Computed values

- wurtzite AlN (space group P63mc), Be on Al's site next to Si on Al's site, in its lowest form at each charge: r2SCAN (remark: its two charges lie on unlike sites or axes; one charge would lose its carrier to a band; not checked against measurements) transition level above valence band (+1/0) -0.02 eV, pressure coefficient of the transition level's height above the valence band (+1/0) -16 meV/GPa, pressure coefficient of the transition level's depth below the conduction band (+1/0) 58 meV/GPa
- 4H-carborundum (space group No. 186), (H_i + As_Si) complex, at a hexagonal (h) Si lattice site, total spin moment 0 μB in the +2 charge state and 1 μB in the +1 charge state, a metastable rather than ground state in the +1 charge state: HISS (remark: one charge is never the lowest (negative U); the pair isn't bound at some charges; this method missed its lab check) transition level above valence band (+2/+1) 2.42 eV, transition level below conduction band (+2/+1) 1.26 eV
- HfZrO4 (space group Pc), C on O's site next to Y on Zr's site, an ordered alloy, in its lowest form at each charge: r2SCAN (remark: its two charges lie on unlike sites or axes; not checked against measurements) transition level above valence band (+1/-1) 2.48 eV, pressure coefficient of the transition level's height above the valence band (+1/-1) 1 meV/GPa, pressure coefficient of the transition level's depth below the conduction band (+1/-1) 12 meV/GPa
- diamond-cubic germanium (space group No. 227), (V_Ge + B_Ge) complex, net magnetization 1 μB (q = 0), 0 μB (q = -1): HISS (remark: the spin is unsure; the pair isn't bound at some charges; this method missed its lab check) transition level above valence band (0/-1) 0.38 eV, transition level below conduction band (0/-1) 0.68 eV
- wurtzite gallium mononitride (space group No. 186), (Ca_Ga + Be_Ga) complex, lowest-energy configuration for each charge state: r2SCAN (remark: the pair may not be bound; its two charges lie on unlike sites or axes; not checked against measurements) transition level above valence band (-1/-2) 0.98 eV, pressure coefficient of the transition level's height above the valence band (-1/-2) 8 meV/GPa, pressure coefficient of the transition level's depth below the conduction band (-1/-2) 28 meV/GPa
- rhombohedral LaAlO3 (space group R-3c), interstitial C: HSE06 (remark: r2SCAN misplaces the host's 4f levels; a lower state may be missing; the host's gap may be too narrow; this method missed its lab check) transition level above valence band (+4/+2) 2.61 eV, transition level below conduction band (+4/+2) 2.87 eV, transition level above valence band (+2/0) 3.17 eV, transition level below conduction band (+2/0) 2.31 eV, transition level above valence band (0/-1) 3.66 eV, transition level below conduction band (0/-1) 1.82 eV
- F on Sb's site in free-standing monolayer antimonene (buckled honeycomb): dielectric-dependent range-separated hybrid r²SCAN (remark: the same atoms are lower as another defect; such values missed their lab check) transition level above valence band (+1/0) 0.00 eV, transition level below conduction band (+1/0) 2.53 eV, transition level relative to the vacuum level (+1/0) -5.63 eV, transition level above valence band (0/-1) 1.85 eV, transition level below conduction band (0/-1) 0.68 eV, transition level relative to the vacuum level (0/-1) -3.78 eV
- alpha-aluminium oxide, (Si_Al + Ge_Al) complex, lowest-energy configuration for each charge state: HSE06 (remark: the pair may not be bound; its two charges lie on unlike sites or axes; not checked against measurements) transition level above valence band (+2/0) 5.16 eV, pressure coefficient of the transition level's height above the valence band (+2/0) 27 meV/GPa, pressure coefficient of the transition level's depth below the conduction band (+2/0) 24 meV/GPa
- cubic indium monophosphide (space group No. 216), (Sn_In + O_P) complex, lowest-energy configuration for each charge state: HSE06 (remark: the pair may not be bound) transition level above valence band (+2/0) 0.48 eV, pressure coefficient of the transition level's height above the valence band (+2/0) -28 meV/GPa, pressure coefficient of the transition level's depth below the conduction band (+2/0) 116 meV/GPa
- m-hafnium dioxide, (V_Hf + W_Hf) complex, net magnetization 0 μB (q = 0), 1 μB (q = -1): DD-r²SCAN (remark: one charge is never the lowest (negative U)) transition level above valence band (0/-1) 1.69 eV, transition level below conduction band (0/-1) 4.89 eV
- cubic cadmium(II) telluride, F_Te defect, net magnetization 1 μB (q = 0), 0 μB (q = -1): HISS (remark: one charge is never the lowest (negative U); it has rearranged away from the named sites; this method missed its lab check) transition level above valence band (0/-1) 1.19 eV, transition level below conduction band (0/-1) 0.65 eV
- beta-gallia, (H_i + Fe_Ga) complex, lowest-energy configuration for each charge state: DD-r²SCAN (remark: the pair may not be bound; not checked against measurements) transition level above valence band (+2/+1) 0.61 eV, pressure coefficient of the transition level's height above the valence band (+2/+1) 12 meV/GPa, pressure coefficient of the transition level's depth below the conduction band (+2/+1) 32 meV/GPa
- zinc-blende gallium monoarsenide (space group No. 216), Mo_i defect, lowest-energy configuration for each charge state: HSE06 transition level above valence band (+2/+1) 0.37 eV, pressure coefficient of the transition level's height above the valence band (+2/+1) -25 meV/GPa, pressure coefficient of the transition level's depth below the conduction band (+2/+1) 142 meV/GPa
- C-type yttrium(III) oxide, Bi_Y defect, Y sublattice position coordinated by 6 O atoms, mean separation 2.28 Å, total spin magnetization 0 μB (charge state +2), 1 μB (charge state +1): DD-r²SCAN (remark: one charge is never the lowest (negative U)) transition level above valence band (+2/+1) 2.68 eV, transition level below conduction band (+2/+1) 4.13 eV
- Ge4Se3S (space group No. 2), B_S defect, ordered phase of the alloy: HSE06 (remark: a charge may not be stable) transition level above valence band (+3/+1) 0.08 eV, transition level below conduction band (+3/+1) 1.39 eV
- beta-trisilicon tetranitride, (H_i + Ti_Si) complex, N↑ − N↓ equivalent to 1 μB at q = 0 and 0 μB at q = -1, higher-lying local minimum at q = -1: HISS (remark: a lower electronic state was found; this method missed its lab check) transition level above valence band (0/-1) 5.66 eV, transition level below conduction band (0/-1) 0.97 eV
- Zn4SeS3 (space group No. 215), Zr_Zn defect, ordered phase of the alloy: G₀W₀@r²SCAN + r²SCAN relaxation energies (remark: less sure for a partly filled d or f shell; the host's gap may be too narrow; not converged with the cell's size; not checked against measurements) transition level above valence band (+2/+1) 1.96 eV
- single interstitial Rh atom in a-Ge2As3Se5, average of the lowest-energy sites of the cells: r2SCAN (remark: not checked against measurements; a learned potential made the glass; the guest binds to a flaw of the glass in some cells) transition level above valence band (+1/-1) 0.65 eV
- bixbyite In2O3 (space group Ia-3), Zr on In's site next to interstitial O, in its lowest form at each charge: DD-r²SCAN (remark: not checked against measurements) transition level above valence band (+1/-1) 2.48 eV, pressure coefficient of the transition level's height above the valence band (+1/-1) 0 meV/GPa, pressure coefficient of the transition level's depth below the conduction band (+1/-1) 36 meV/GPa
- Si on S's site in free-standing monolayer 1T-ZrS2: r²SCAN+rVV10 (remark: depends on the cell's size; a carrier spreads over the cell; one charge is never the lowest in HSE06 (negative U); such values missed their lab check) transition level above valence band (0/-1) 1.60 eV, transition level below conduction band (0/-1) -0.06 eV, transition level relative to the vacuum level (0/-1) -5.20 eV
- tetragonal SrTiO3 (space group I4/mcm), Mo on Ti's site, net spin 2 μB at charge 0 and 3 μB at charge -1: HISS (remark: depends on the cell's size; may include a distortion of the host itself; this method missed its lab check) transition level above valence band (0/-1) 3.40 eV, transition level below conduction band (0/-1) 0.65 eV
- Al7BN8 (space group No. 8), Pd_B defect, ordered phase of the alloy: r²SCAN with HSE06 band edges (remark: less sure for a partly filled d or f shell; a charge may not be stable; the host's gap may be too narrow) transition level above valence band (+2/+1) 0.29 eV, transition level below conduction band (+2/+1) 4.79 eV
- single interstitial Ag atom in a-LaAlO3, average of the lowest-energy sites of the cells: r2SCAN (remark: not checked against measurements; a learned potential made the glass) transition level above valence band (+1/-1) 3.06 eV
- diamond cubic elemental silicon (space group No. 227), pair made of interstitial vanadium and a substitutional Au atom, lowest-energy configuration for each charge state: r2SCAN (remark: the spin is unsure) transition level above valence band (0/-1) 0.59 eV, pressure coefficient of the transition level's height above the valence band (0/-1) -4 meV/GPa, pressure coefficient of the transition level's depth below the conduction band (0/-1) -13 meV/GPa